Simulation summary

PET-OMat-S+D3(BJ) (machine-learned potential) run on ordered In0.5Ga0.25Al0.25Sb (P-4m2, No. 115) (remark: without LO-TO splitting) finished: highest phonon wavenumber at q = 0 (without LO–TO splitting) = 312 1/cm
SevenNet-l3i5 (machine-learned potential) run on CeSnO4 (P4/mmm) (remark: without LO-TO splitting) finished: highest phonon wavenumber at q = 0 (without LO–TO splitting) = 588 1/cm
rVV10 run on GeSbTe3 (R3m, No. 160) (remark: without LO-TO splitting) finished: highest phonon wavenumber at q = 0 (without LO–TO splitting) = 171 1/cm
PET-OMat-S (machine-learned potential) run on Ta-V compound Ta3V2 (I4/mmm, No. 139) (remark: without LO-TO splitting) finished: highest phonon wavenumber at q = 0 (without LO–TO splitting) = 210 1/cm
DFT-PBEsol run on Cr2InB2 (Cmmm), +1.5% uniaxial strain along [010] (remark: without LO-TO splitting) finished: highest phonon wavenumber at q = 0 (without LO–TO splitting) = 910 1/cm
DFT-PBEsol run on ordered CaAuP0.5Sb0.5 (P3m1, No. 156) (remark: without LO-TO splitting) finished: highest phonon wavenumber at q = 0 (without LO–TO splitting) = 207 1/cm
DFT-PBEsol run on ordered InP0.25Sb0.75 (R3m, No. 160), keeping the Ga4PSb3 lattice (remark: without LO-TO splitting) finished: highest phonon wavenumber at q = 0 (without LO–TO splitting) = 355 1/cm
CHGNet 0.3.0 (machine-learned potential) run on ordered In0.2Al0.8As0.2Sb0.8 (R3m, No. 160), uniaxially strained by +1.5% along [11-20], zero transverse strain (remark: without LO-TO splitting) finished: highest phonon wavenumber at q = 0 (without LO–TO splitting) = 252 1/cm
MACE-MPA-0 (machine-learned potential) run on yttrium indium nitride Y3InN (Pm-3m, No. 221), keeping the Sc3InN lattice (remark: without LO-TO splitting) finished: highest phonon wavenumber at q = 0 (without LO–TO splitting) = 497 1/cm
DFT (r2SCAN) run on ordered BeZnTe0.5Se1.5 (Pm, No. 6), (100) biaxial strain, ε = +1% (remark: without LO-TO splitting) finished: highest phonon wavenumber at q = 0 (without LO–TO splitting) = 486 1/cm
DFT (r2SCAN) run on titanium copper silicide TiCu2Si (F-43m, No. 216) (remark: without LO-TO splitting) finished: highest phonon wavenumber at q = 0 (without LO–TO splitting) = 317 1/cm
hybrid DFT (HSE06) run on Ca-La-Ga compound CaLa2Ga3 (P4/mmm, No. 123), uniaxial [001] strain of +2.4% (remark: without LO-TO splitting) finished: highest phonon wavenumber at q = 0 (without LO–TO splitting) = 171 1/cm
DFT (r2SCAN) run on magnesium copper indium selenide Mg2CuInSe4 (I-42m, No. 121) (remark: without LO-TO splitting) finished: highest phonon wavenumber at q = 0 (without LO–TO splitting) = 294 1/cm
BEEF-vdW run on Pt-Ni-Ga compound PtNi2Ga3 (P4/mmm, No. 123) (remark: without LO-TO splitting) finished: highest phonon wavenumber at q = 0 (without LO–TO splitting) = 204 1/cm
DFT-PBEsol run on MgSn5 (Cmmm) (remark: without LO-TO splitting) finished: highest phonon wavenumber at q = 0 (without LO–TO splitting) = 152 1/cm
DFT-PBEsol run on V-Co compound VCo (Pm-3m, No. 221) (remark: without LO-TO splitting) finished: highest phonon wavenumber at q = 0 (without LO–TO splitting) = 204 1/cm
PET-MAD-S 1.6 (machine-learned potential) run on potassium calcium cadmium antimonide K2CaCdSb2 (P-4m2, No. 115), uniaxial [100] strain of +2.4% (remark: without LO-TO splitting) finished: highest phonon wavenumber at q = 0 (without LO–TO splitting) = 204 1/cm
HISS+SOC run on tungsten nitride W2N (R-3m, No. 166), at 8 gigapascals (remark: without LO-TO splitting) finished: highest phonon wavenumber at q = 0 (without LO–TO splitting) = 704 1/cm
PET-OMat-S (machine-learned potential) run on CaPdNiP2 (I-4m2) (remark: without LO-TO splitting) finished: highest phonon wavenumber at q = 0 (without LO–TO splitting) = 380 1/cm
hybrid DFT (HSE06) run on beryllium silver titanium sulfide BeAg2TiS4 (I-42m, No. 121), uniaxially strained by -3% along [100], zero transverse strain (remark: without LO-TO splitting) finished: highest phonon wavenumber at q = 0 (without LO–TO splitting) = 510 1/cm
DFT-PBEsol run on Zn2HgAsI3 (Pm, No. 6) (remark: without LO-TO splitting) finished: highest phonon wavenumber at q = 0 (without LO–TO splitting) = 257 1/cm
DFT (r2SCAN) run on Lu-Ru-Ni compound Lu2RuNi3 (R-3m, No. 166), -3.6% (10-10) biaxial strain, out-of-plane dimension fixed (remark: without LO-TO splitting) finished: highest phonon wavenumber at q = 0 (without LO–TO splitting) = 342 1/cm
DFT (r2SCAN) run on Ga3AlNSb3 (Cm) (remark: without LO-TO splitting) finished: highest phonon wavenumber at q = 0 (without LO–TO splitting) = 641 1/cm
DFT-PBEsol run on AgTl2AsS2 (I-4m2), at 1 GPa (remark: without LO-TO splitting) finished: highest phonon wavenumber at q = 0 (without LO–TO splitting) = 261 1/cm